Computed values

HSE gives triclinic Ni4MgNa4O10 in P1 a magnitude of the largest Ni magnetic moment within atomic spheres of 0.89 Bohr magnetons. HSE predicts that orthorhombic CuCaSrS3 in Cmcm has a magnitude of the largest Cu magnetic moment within atomic spheres of 0.39 Bohr magnetons and a magnitude of the largest S magnetic moment within atomic spheres of 0.14 Bohr magnetons. HSE gives monoclinic Mn3O5F in P2/m a magnitude of the largest Mn magnetic moment within atomic spheres of 3.16 Bohr magnetons and a magnitude of the largest O magnetic moment within atomic spheres of 0.10 Bohr magnetons. HSE predicts that triclinic Ti4SrO8 in P-1 has a magnitude of the largest Ti magnetic moment within atomic spheres of 0.65 Bohr magnetons. HSE predicts that orthorhombic Mn4LaSr3O12 in Pmm2 has a magnitude of the largest Mn magnetic moment within atomic spheres of 2.84 Bohr magnetons. HSE gives orthorhombic NiCeBa2O5 in Cmc2_1 a magnitude of the largest Ni magnetic moment within atomic spheres of 1.60 Bohr magnetons. HSE predicts that trigonal Ru2MgRbO8 in P-3 has a magnitude of the largest Ru magnetic moment within atomic spheres of 0.61 Bohr magnetons and a magnitude of the largest O magnetic moment within atomic spheres of 0.17 Bohr magnetons. HSE predicts that tetragonal PuNiCuO6 in P4_2nm has a magnitude of the largest Ni magnetic moment within atomic spheres of 1.56 Bohr magnetons, a magnitude of the largest Pu magnetic moment within atomic spheres of 1.53 Bohr magnetons, a magnitude of the largest Cu magnetic moment within atomic spheres of 1.04 Bohr magnetons and a magnitude of the largest O magnetic moment within atomic spheres of 0.25 Bohr magnetons.